crystal	symmetry	functional	result
Mo3 W1	#10	r2SCAN	elastic tensor component C11 444 GPa; elastic tensor component C12 208 GPa; elastic tensor component C13 207 GPa; elastic tensor component C22 458 GPa; elastic tensor component C23 191 GPa; elastic tensor component C33 457 GPa
Br8 K3 Na1 Tl4	#166	r2SCAN+rVV10	occupation n_3p per K atom 6.0; VBM-referenced center of mass of the occupied K 3p partial DOS -12.25 eV; occupation n_6s per Tl atom 1.9; VBM-referenced center of mass of the occupied Tl 6s partial DOS -3.46 eV; occupation n_6p per Tl atom 0.8; occupation n_4p per Br atom 5.6